Calculated properties

According to SevenNet-l3i5 (machine-learned potential), In₃Ga₄P₄As₃ [R3m] has a lowest optical phonon frequency at Γ (imaginary shown as negative) of 32.10 1/cm.

According to PET-OMat-S (machine-learned potential), InGa3Al2N6 [R3] has a lowest optical phonon frequency at Γ (imaginary shown as negative) of 129.0 1/cm.

According to SevenNet-0 (machine-learned potential), Mg3LuAl2N3O3 [C2/m] has a lowest optical phonon frequency at Γ (imaginary shown as negative) of -156.1 1/cm.

At the HSE06 level, AlTi₄W₅ [P4/mmm] shows a lowest optical phonon frequency at Γ (imaginary shown as negative) of 37.49 1/cm.

According to PET-OMat-S (machine-learned potential), SrCrS2 [P4/nmm] has a lowest optical phonon frequency at Γ (imaginary shown as negative) of 54.50 1/cm.

At the PET-OMat-S (machine-learned potential) level, Ru2NiCuAl6 [Amm2] shows a lowest optical phonon frequency at Γ (imaginary shown as negative) of 40.96 1/cm.

At the PET-MAD-S 1.6 (machine-learned potential) level, CdHf₂Mo [P4/mmm] shows a lowest optical phonon frequency at Γ (imaginary shown as negative) of 87.30 1/cm.

At the PBEsol level, UPdSb₂ [P4/nmm] (remark: not the ground state) shows a lowest optical phonon frequency at Γ (imaginary shown as negative) of 47.55 1/cm.

According to PET-MAD-S 1.6+D3(BJ) (machine-learned potential), In₄Ga₂Te₃Se₃ [P3m1] has a lowest optical phonon frequency at Γ (imaginary shown as negative) of 14.39 1/cm.

At the r2SCAN+D3(BJ) level, C₄Cl₃CoO₄Ge [R3] (under an applied pressure of 0.5 GPa) shows a lowest optical phonon frequency at Γ (imaginary shown as negative) of 61.42 1/cm.

At the HSE06 level, Sc4GaC2Pb [P-6m2] shows a lowest optical phonon frequency at Γ (imaginary shown as negative) of 52.66 1/cm.

According to PET-OMat-S (machine-learned potential), Sc₃IrGaAl₂SnGe [Ima2] has a lowest optical phonon frequency at Γ (imaginary shown as negative) of 68.87 1/cm.

According to PET-MAD-S 1.6 (machine-learned potential), Y2AuCu [Pmc21] has a lowest optical phonon frequency at Γ (imaginary shown as negative) of 59.41 1/cm.

According to MACE-MPA-0 (machine-learned potential), La₂BiAs [P4/mmm] has a lowest optical phonon frequency at Γ (imaginary shown as negative) of 52.84 1/cm.

According to PET-OMat-S (machine-learned potential), Sr2NiSi3 [P-62m] has a lowest optical phonon frequency at Γ (imaginary shown as negative) of 50.23 1/cm.

At the MACE-MPA-0 (machine-learned potential) level, Mn₃CoMoGe₃ [P6₃22] shows a lowest optical phonon frequency at Γ (imaginary shown as negative) of 58.85 1/cm.

At the MACE-MPA-0 (machine-learned potential) level, Ni₃Fe₄ [I4/mmm] shows a lowest optical phonon frequency at Γ (imaginary shown as negative) of 115.7 1/cm.

According to MACE-MPA-0 (machine-learned potential), Ta4Fe5Ge [P4/mmm] has a lowest optical phonon frequency at Γ (imaginary shown as negative) of 52.15 1/cm.

According to PET-OMat-S (machine-learned potential), Ta₃C [Cmcm] has a lowest optical phonon frequency at Γ (imaginary shown as negative) of 80.94 1/cm.

At the MACE-MPA-0 (machine-learned potential) level, TiVGe [I4/mmm] shows a lowest optical phonon frequency at Γ (imaginary shown as negative) of 128.0 1/cm.

At the PBEsol level, Au₅Zn₄Sn [P4/mmm] shows a lowest optical phonon frequency at Γ (imaginary shown as negative) of 19.29 1/cm.

According to PBEsol, KZnInCl₆ [P312] has a lowest optical phonon frequency at Γ (imaginary shown as negative) of 66.17 1/cm.

According to SevenNet-0 (machine-learned potential), PtZn₇ [Fm3̄m] has a lowest optical phonon frequency at Γ (imaginary shown as negative) of 49.90 1/cm.

At the PET-OMAD-S (machine-learned potential) level, Sn₇SSe₅Te [R3m] shows a lowest optical phonon frequency at Γ (imaginary shown as negative) of 20.23 1/cm.

At the EAM (force field) level, Co₂Cu₅Al [R3̄m] shows a lowest optical phonon frequency at Γ (imaginary shown as negative) of 31.20 1/cm.

According to MACE-MPA-0 (machine-learned potential), RuVMo₂N₂ [Amm2] has a lowest optical phonon frequency at Γ (imaginary shown as negative) of -121.4 1/cm.

According to PET-OMat-S (machine-learned potential), Ta4RhFe3 [P4/mmm] has a lowest optical phonon frequency at Γ (imaginary shown as negative) of 91.35 1/cm.

According to PBEsol, PbMgSe₂ [P4/mmm] has a lowest optical phonon frequency at Γ (imaginary shown as negative) of 46.27 1/cm.

According to MACE-MPA-0 (machine-learned potential), InB₄P₄Sb [Imm2] has a lowest optical phonon frequency at Γ (imaginary shown as negative) of 54.66 1/cm.

At the revPBE0 level, LiLa2TaO6 [P21/c] shows a lowest optical phonon frequency at Γ (imaginary shown as negative) of 58.14 1/cm.

According to PBEsol+D3(BJ), BaIn₂O₄ [I4/mmm] has a lowest optical phonon frequency at Γ (imaginary shown as negative) of 40.45 1/cm.

In experiments on unstrained CaC2 (I4/mmm), the refractive index is 1.75 and the size of the birefringence is 0.05 (at 589 nm). According to PBEsol, calcium carbide (CaC₂) [I4/mmm] (biaxially strained by +1.5% in the (001) plane) has a lowest optical phonon frequency at Γ (imaginary shown as negative) of 209.4 1/cm, an average high-frequency dielectric constant of 4.101, a long-wavelength index of refraction (isotropic average) of 2.025 and a ne − no of 0.281.